Simulation summary

PBEsol on HSE06 geometries predicts that the Lu_Hf–Lu_Hf complex in monoclinic HfO2 (charge -1, spin 1/2, about C1 symmetry, nucleus: Lu with 7 O at 2.16 to 2.29 Å, part of the defect, 2.23 Å from the atom with the most spin) (remark: this charge is never the stable one) has a site spin magnetisation (Voronoi-cell integration) of 0.011 electrons.